Formula & Case & Method & Remark & Reaction energy (electronic) [eV] & Reaction free energy ΔG(T = 200 °C, p$_i$ = 1 bar for each gas) [eV] & Reaction free energy ΔG(T = 300 °C, p$_i$ = 1 bar for each gas) [eV] & Reaction free energy ΔG(T = 400 °C, p$_i$ = 1 bar for each gas) [eV] \\
\hline
reaction Ru(acac)2(CO)2(g) + 2 SiH(CH3)3(g) → Ru(s) + 2 SiH3OC(CH3)(CHC(CH3)(O))(g) + 7/2 C2H4(g) + CO2(g) & acac: acetylacetonate & optB88-vdW//rev-vdW-DF2 & this method missed its lab check, putting depositions too far uphill & 4.84 & 2.07 & 1.58 & 1.09 \\
overall reaction Mo(CH$_2$CHCHCH$_2$)$_3$(g) + 12 NH$_3$(g) → Mo(s) + 12 HCN(g) + 21 H$_2$(g) & - & r²SCAN+rVV10//rev-vdW-DF2 & this method missed its lab check, putting depositions too far uphill & 27.55 & 9.93 & 7.24 & 4.50 \\